* MnVO₃ (Cc, No. 9): DFT (r2SCAN) max. atomic moment 3.76 Bohr magnetons, magnetic polarization J 1.37 T, unsigned degree of spin polarisation at EF 100 %, FM stabilisation energy against the most favourable competing order 13.6 meV per magnetic atom
* Ni₃Al₂O₈ (C2/m, No. 12): r²SCAN+U max. atomic moment 1.49 Bohr magnetons, magnetic polarization J 0.18 T, unsigned degree of spin polarisation at EF 100 %, FM stabilisation energy against the most favourable competing order 67.6 meV per magnetic atom
* K₂NiRhO₆ (C2/c, No. 15): r²SCAN+U max. atomic moment 1.01 Bohr magnetons, magnetic polarization J 0.00 T, FM stabilisation energy against the most favourable competing order -17 meV per magnetic atom
* Li₂Ni₃VO₈ (R3m, No. 160): DFT (r2SCAN) max. atomic moment 0.78 Bohr magnetons, magnetic polarization J 0.26 T, FM stabilisation energy against the most favourable competing order 5 meV per magnetic atom